Computed values

Q: What does RPBE//r²SCAN+rVV10 give for the etch step H2O2(g) → H2O (near the surface, with no covalent bond to it) + O (on the site's own Si and its neighbour H), with the surface's Si-H parted (the first reaction of H2O2 near the Si-Si back bond of (*Si)(*SiH)2SiH) on H-Si(110) surface with each top Si atom singly terminated (simulation cell of 1.25 nm²) (remark: not checked against measurements)?
A: The reactant adsorption energy (negative if bound) is 0.08 eV and the product energy relative to the separated reactants is -3.82 eV.

Task: estimate the optB88-vdW//rev-vdW-DF2 result for the reaction Hf(CH3O)(MeCp)2(CH3)* → Hf(CH3O)(MeCp)2* + CH3* on Hf/N-terminated HfN(100) (remark: this method puts whole depositions too far uphill).
Answer: reaction energy with each species adsorbed separately -0.18 eV

Task: estimate the HISS result for As on Ga's site near the interface of Al2O3 on As-terminated In0.5Ga0.5As(001) (5.4 Å into the In0.5Ga0.5As from interface 2, the lower As-terminated (001) face of In0.5Ga0.5As against Al2O3, at a site bonded to 4 As) (remark: one site in one model; one charge is only metastable; the same calculation in HSE06 missed its lab check).
Answer: 0/-1 CTL relative to the In0.5Ga0.5As VBM 1.20 eV

Task: estimate the rev-vdW-DF2 result for the TS for H hopping inward at the stepped Ir(211) face (the weakest-bound atom of a 15.1 H atoms/nm² adlayer (11 per cell), others kept on the surface, between its most stable site within 2.15 Å below the surface and that 2.15–4.3 Å deep).
Answer: vibrational wavenumber of H in the frozen host (lower of two modes normal to the path) 1618 1/cm and higher frequency of the two H modes orthogonal to the reaction coordinate in a rigid host 1657 1/cm